Task: estimate the r2SCAN+D3(BJ) result for the P_Se defect in ZrSnS2Se2 in P2/m (1/8 substitution).
Answer: length of lattice vector a 5.900 Å, b-axis lattice constant 3.718 Å, length of lattice vector c 6.670 Å, average distance from the dopant site to its 3 nearest neighbors 2.604 Å and relative variation of the volume per atom -1.655 %

Task: estimate the DFT-r2SCAN result for a neutral Hf-on-Nb antisite in Hf2Ti2NbN5 in R3m (40-atom cell).
Answer: mean outward NN displacement Δr around the defect -0.018 Å and largest displacement of a host atom 0.126 Å